Simulation summary

Compound  Space group  measured  Method  Electron effective mass for density of states calculations [m₀]  Effective electron mass mn* in the direction of lowest mass [m₀]  Maximum directional electron effective mass [m₀]  Energy separation to the next conduction band at the CBM [eV]  DOS effective mass md* for holes [m₀]  Minimum eigenvalue of the hole effective-mass tensor [m₀]
tetragonal InKTe2  No. 119  -  r²SCAN+rVV10  0.17  0.14  0.20  1.48  3.71  0.56
h-GaTe  -  GaTe (monoclinic, C2/m): hole mass 1.34 m_e  r²SCAN+rVV10  0.59  0.26  0.30  0.74  0.47  0.12